Task: estimate the LAK on r2SCAN geometries result for a Ga atom (bonded to 5 O; 2.41 Å from the defect) at interstitial H (charge +1; as a hydroxyl; nearest metals Zn at 2.3 Å, Ga at 2.4 Å, Zn at 2.4 Å, In at 2.6 Å and Zn at 2.7 Å) in amorphous InGaZnO4 quenched at 3 K/ps (remark: such values missed their lab check; a learned potential made the glass).
Answer: quadrupole coupling C_Q of ⁷¹Ga 12.2 MHz

Task: estimate the PBE0-D3(BJ) result for the gas-phase reaction Mo(NEtMe)6 → Mo(NHMe)(NEtMe)5 + C2H4 (remark: not checked against measurements).
Answer: reaction enthalpy at 298 K 77.8 kJ/mol and reaction entropy at 298 K and 1 bar 181 J/(mol K)

Task: estimate the optB88-vdW//r2SCAN+rVV10 result for the reaction HfCp(NMe2)3 → C11H22HfN3* + H* (by C-H scission; HfCp(NMe2)3 = (cyclopentadienyl)tris(dimethylamido)hafnium) at a full inhibitor layer of butylphosphonic acid (bound by BuPO3H2 → PC4H10O3* + ½ H2; 5.4 per nm²) on bare W(110) (1.48 nm² cell) (remark: not checked against measurements; a surface atom is drawn up, over an unknown barrier; from a constrained structure, not a true saddle).
Answer: transition-state energy (relative to the separated reactants) 9.11 eV, activation barrier (from the adsorbed state) 10.01 eV and shift of the transition-state energy by the inhibitor (inhibited less uninhibited surface, each at its best site) 11.63 eV

Task: estimate the rev-vdW-DF2//PBE0-D3(BJ) result for the gas-phase reaction Rh(hfac)(CO)2 → Rh(CO)2 + hfac (hfac: hexafluoroacetylacetonate) (remark: not checked against measurements).
Answer: reaction enthalpy at 298 K 433.3 kJ/mol

Task: estimate the HSE06 on r2SCAN geometries result for a Zn atom (bonded to 5 O; 3.40 Å from the defect) at an O vacancy holding two H (charge 0; as two H on metals; the missing O was bonded to 2 In and 1 Ga; nearest metals In at 1.8 Å, Ga at 2.1 Å, In at 2.4 Å, Ga at 3.1 Å and Zn at 3.4 Å) in a-InGaZnO (In:Ga:Zn = 3:1:2) (remark: such values missed their lab check; a learned potential made the glass; includes a lasting rearrangement of the glass).
Answer: quadrupole coupling C_Q of ⁶⁷Zn 18.6 MHz

Task: estimate the r2SCAN meta-GGA result for the negative Frank partial dislocation in indium(III) phosphide (F-43m) (Burgers vector 1/3⟨111⟩, line along ⟨110⟩, fault plane (111), lowest core structure found, dipole array with cores 18 Å apart) (remark: not checked against measurements; a split core, whose energy depends on the cell).
Answer: core energy (core radius b, mean of the In and P cores) 0.613 eV/Å and line energy (core, elastic and stacking fault parts, mean of the In and P cores) 0.779 eV/Å

Q: What does r2SCAN on r2SCAN+rVV10 geometries give for a surface Ru atom (bonded to 2 H and 9 Ru; level with the adsorbate-free surface's top heavy atom; one of 3 alike) beside reacted CF3 (turned into CHF3 (with H from the slab, with no bond to the surface)) on Ru(0001) with 1 ML of H in fcc sites (coverage 0.99 per nm²) (remark: other products may be lower)?
A: The Bader charge of Ru (ground state) is 0.13 e and the Bader charge of Ru (with the core hole, counting its charge) is -0.17 e.

Task: estimate the r2SCAN-D4//ωB97X-D3(BJ) result for dissociative electron attachment to gas-phase HNiPr2 yielding (CH3)2CHNHC(CH3)2⁻ + H (parent molecule: diisopropylamine) (remark: not checked against measurements).
Answer: thermochemical threshold energy at 0 K 3.77 eV

Task: estimate the ωB97M-V//ωB97X-D3(BJ) result for gaseous Rh(Me-amd)(cod) (name: (1,5-cyclooctadiene)(N,N'-dimethylacetamidinato)rhodium) (remark: not checked against measurements; the ion is at best metastable).
Answer: adiabatic electron affinity -0.31 eV and anion vertical detachment energy 0.56 eV

Task: estimate the r2SCAN meta-GGA result for one N atom replacing one O atom in a-Ga2O3 (charge +1, as N bonded to an O, with O bonded to Ga at 1.91 Å, Ga at 2.01 Å, and N bonded to Ga at 1.85 Å, Ga at 1.88 Å) (remark: a learned potential made the glass).
Answer: O-N bond length 1.539 Å, highest harmonic wavenumber of the defect's atoms, with the host held 824 cm-1, Bader charge of that O -0.94 e and Bader charge of that N -0.94 e

Task: estimate the HISS + transition-state theory with a kT/h prefactor result for an O vacancy near the interface of amorphous Al2O3 on bixbyite In2O3(001) (7.3 Å into the bixbyite In2O3 from interface 1, total charge 0, reaction: the O vacancy + H2 → 2 H on its cations) (remark: one path at one site in one model; an end point may not be fully relaxed; may include a change elsewhere in the stack; not checked against measurements).
Answer: log10 of the zero-point-corrected reverse rate per second (at 125 °C) -7.6 and log10 of the zero-point-corrected reverse rate per second (at 400 °C) 1.0

Task: estimate the rev-vdW-DF2 result for cyclo[C(CH3)CH2CH2CHCHCH]* on Mo(110).
Answer: shortest bond from adsorbate C to surface Mo 2.14 Å, shortest bond from adsorbate H to surface Mo 1.94 Å, longest C-C bond length within the adsorbate 1.53 Å and C-H bond length within the adsorbate 1.17 Å

Task: estimate the TASK on r2SCAN geometries result for InGaZnO4 (R3m) with Hf on 25% of the Ga sites (3.1×10²¹ cm⁻³) (crystal with Ga and Zn in separate layers, periodic array of neutral dopants, at the undoped r2SCAN lattice, no spin-orbit coupling) (remark: the same calculation in HSE06 missed its lab check).
Answer: optical effective mass along c (undoped host with as many electrons in rigid bands) 1.07 m_e and optical effective mass perpendicular to c (undoped host with as many electrons in rigid bands) 0.549 m_e

Q: What does r2SCAN meta-GGA give for the a fault with a vector of about [0.45 -0.41 0.5], which began as the Al-rich antiphase boundary on (2 1 0) with displacement vector 1/2[1 -1 1] in CsCl-type RuAl (remark: not checked against measurements; it slid to another displacement vector as it relaxed)?
A: The antiphase boundary energy (at the chemical potential of elemental Al) is -0.300 J/m².

Q: What does r2SCAN-D4/SMD//B3LYP-D4 give for the aqueous cleavage of the Si-O bond of Si(CH3)3-OSiH3 (a cluster model of a low-k organosilicate) by water (helped by NH4⁺) (3 further explicit waters, etchant at 1 mol/L, direct path with no adduct) (remark: this method missed its lab check)?
A: The Gibbs energy of the reactant complex relative to the separated reactants (25 °C) is 28.3 kJ/mol, the Gibbs energy of the transition state relative to the separated reactants (Si-O forms, Si-O breaks and H transfer, 25 °C) is 117.4 kJ/mol and the Gibbs energy of the product complex relative to the separated reactants (25 °C) is 34.2 kJ/mol.

Q: What does r2SCAN meta-GGA give for P42/nmc tetragonal ZrO2:(Sc,F), Sc on 12.5% of cation sites, F on 6.25% of anion sites (stress-free, one quasi-random Zr28Sc4O60F4 cell) (remark: not checked against measurements; the tetragonal cell has distorted in this method)?
A: The shortest edge of the pseudocubic cell is 5.099 Å, the middle edge of the pseudocubic cell is 5.104 Å and the longest edge of the pseudocubic cell is 5.239 Å.

Q: What does collision-limit rate theory on PBE0-D3(BJ)//ωB97X-D3(BJ) give for the gas-phase oxidative addition CoCp(CO) + SiH2Cl2 → Co(SiH2Cl)CpCl(CO) (remark: the same calculation in ωB97M-V missed its lab check on rates; no saddle was found, and the real rate may be far lower; needs a change of spin, so may be far slower; may be far slower at low pressure)?
A: The log10 of an upper bound on the rate constant in cm³ molecule⁻¹ s⁻¹ (100 °C, singlet path, high-pressure limit) is -11.7, the log10 of an upper bound on the rate constant in cm³ molecule⁻¹ s⁻¹ (200 °C, singlet path, high-pressure limit) is -12.6, the log10 of an upper bound on the rate constant in cm³ molecule⁻¹ s⁻¹ (300 °C, singlet path, high-pressure limit) is -13.1 and the log10 of an upper bound on the rate constant in cm³ molecule⁻¹ s⁻¹ (400 °C, singlet path, high-pressure limit) is -13.4.

Q: What does one-shot HSE06 on r2SCAN+rVV10 orbitals and geometries give for a free-standing (001) film of 6 cation layers cut from polar orthorhombic (Pca21) Hf0.5Zr0.5O2 (polar axis c, Hf and Zr in alternate planes, 1×2 cell, with 2 × (OH⁻ added on the positive face and H⁺ added on the negative face), doped with 2 Gd for Hf and 1 O vacancy per 53 Å² cell, dopants in the middle layers) (remark: not checked against measurements; the doped film is only metastable; sensitive to the arrangement of H; the k-mesh can miss a band edge; 4f levels left out)?
A: The ionisation energy (polarization's positive face) is 7.59 eV, the ionisation energy (polarization's negative face) is 6.43 eV, the electron affinity (polarization's positive face) is 2.46 eV, the electron affinity (polarization's negative face) is 1.30 eV and the calculated band gap (counting any surface states) is 5.14 eV.

Task: estimate the RPBE-D3//r2SCAN+rVV10 result for Ti(OMe)4 adsorbed on Si(100)-(2×1), with one OH and one H on each dimer, and every OH on the same side of the row (coverage 0.85 per nm², intact) (remark: not checked against measurements; counts from the monomer, though the vapour can be largely dimers; at best metastable, as a reacted form is lower in r2SCAN+rVV10).
Answer: adsorption energy (negative if bound) -0.83 eV

Task: estimate the HSE06-D3(BJ) on r2SCAN+rVV10 geometries result for parallel-stacked bilayer MoSe2 in AbA AbA registry (at +1% biaxial strain, sites lettered from the bottom, anions in capitals) (remark: not checked against measurements; sensitive to the layer spacing, which this method didn't relax).
Answer: energy relative to AbA BcB stacking 139.44 meV per unit cell

Q: What does CCSD(T)//PBE0-D3(BJ) give for the gas-phase reaction TiCp2(NH2)2 → TiCp2(NH2) + NH2 (remark: not checked against measurements)?
A: The bond dissociation enthalpy at 298 K is 235.8 kJ/mol.

Task: estimate the r2SCAN with HSE06 band edges result for Gd on C's site in 4H-SiC (P63mc) (on the 2a site with 4 Si neighbours at a mean 1.89 Å) (remark: a charge may not be stable; such peaks were too low in GaN; this method missed its lab check on levels).
Answer: emission peak if radiative (hole capture at charge -1) 2.39 eV

Q: What does ωB97M-V//ωB97X-D3(BJ) give for gaseous V(SH)2 (name: bis(sulfanyl)vanadium) (remark: spin-contaminated)?
A: The change in the cation's energy on relaxing from the neutral's geometry is -0.64 eV.

Task: estimate the r2SCAN meta-GGA result for interstitial H in amorphous In-Ga-Zn oxide (In:Ga:Zn = 10:1:1) (charge -1, with H bonded to In at 1.79 Å, and 2.51 Å from the nearest O) (remark: a learned potential made the glass; this method's wavenumbers just missed their lab check).
Answer: highest harmonic wavenumber of H 1471 cm-1 and Bader charge of H -0.40 e